Computed values

SevenNet-l3i5 (machine-learned potential) gives CuAu-I ordered InGaAs2 (space group P-4m2) (-1.5% biaxial strain in the (001) plane) an average volume per atom of 26.3 Å^3/atom. DFT-PBEsol gives Li$_{4}$BaN$_{2}$ (space group I4$_{1}$/amd, #141) (-0.5% biaxial strain parallel to (110)) an average volume per atom of 14.6 Å^3/atom.